Calculated properties

Sn1 Ta1 (I4/mmm, no. 139), constrained to the VSn lattice by WC -> density of states within about 0.2 eV of the Fermi level 0.800 states/eV per atom, mean Fermi velocity 3.951 10⁵ m/s
As1 Ga4 P1 Sb2 (Cm, no. 8) by r2SCAN meta-GGA (remark: doubtful: the k-mesh, or the interpolation on it, may be too coarse) -> density of states within about 0.2 eV of the Fermi level 0.016 states/eV per atom
Al5RhPt2 (P3m1) by r2SCAN-L -> density of states within about 0.2 eV of the Fermi level 0.425 states/eV per atom
As1 In2 P1 (P4/mmm, no. 123), [001]–[110] shear strain: +1.5% by r2SCAN meta-GGA -> density of states within about 0.2 eV of the Fermi level 0.550 states/eV per atom
Ni1 Pt2 Ta1 (I4/mmm, no. 139) by HSE06 hybrid DFT -> density of states within about 0.2 eV of the Fermi level 0.304 states/eV per atom, mean Fermi velocity 6.767 10⁵ m/s, shear modulus (Hill average) 123.4 GPa, Young's modulus (Hill average) 322.9 GPa, energy relative to the Pmmn structure 1.36 meV/atom, Poisson's ratio (Hill average) 0.308
Mo5 Nb2 (R-3m, no. 166) by MS2 -> density of states within about 0.2 eV of the Fermi level 0.492 states/eV per atom
FeRh2Al3 (P4/mmm) by DFT (PBEsol) -> density of states within about 0.2 eV of the Fermi level 0.562 states/eV per atom, shear modulus (Hill average) 122.8 GPa, Young's modulus (Hill average) 307.5 GPa, elastic constant C11 354.9 GPa, elastic constant C12 131.0 GPa, elastic constant C13 133.4 GPa
N1 O1 Ti6 (R-3, no. 148) by DFT (PBEsol) -> density of states within about 0.2 eV of the Fermi level 0.608 states/eV per atom, shear modulus (Hill average) 81.99 GPa, Young's modulus (Hill average) 211.1 GPa, elastic constant C11 271.7 GPa, elastic constant C12 110.1 GPa, elastic constant C13 111.8 GPa
Al2 Ti1 W2 (P4/mbm, no. 127) by HSE12 -> density of states within about 0.2 eV of the Fermi level 0.154 states/eV per atom
In5 Ni4 (I4/mmm, no. 139) by r2SCAN meta-GGA -> density of states within about 0.2 eV of the Fermi level 0.534 states/eV per atom
Ba1 O6 Rh2 Sr1 (P3m1, no. 156) by r2SCAN-L -> density of states within about 0.2 eV of the Fermi level 0.609 states/eV per atom
VIr (P4/mmm), on the lattice of VCu by DFT-LDA -> density of states within about 0.2 eV of the Fermi level 1.167 states/eV per atom, mean Fermi velocity 4.833 10⁵ m/s
Ba2Pt2Pd2P3 (I-4m2) by HSE06 hybrid DFT -> density of states within about 0.2 eV of the Fermi level 0.294 states/eV per atom
W2GaC (R3m), on the lattice of Nb2GaC by HSE06 hybrid DFT -> density of states within about 0.2 eV of the Fermi level 0.488 states/eV per atom, mean Fermi velocity 6.002 10⁵ m/s
Cr1 Rh6 Ru2 (C2/m, no. 12), biaxially strained by +1.2% in the (001) plane by r2SCAN+rVV10 -> density of states within about 0.2 eV of the Fermi level 1.071 states/eV per atom, energy relative to the unstrained cell 7.060 meV/atom, mean in-plane stress, positive in tension 6.794 GPa
Nb3 Se2 (I4/mmm, no. 139) by rev-vdW-DF2 -> density of states within about 0.2 eV of the Fermi level 0.426 states/eV per atom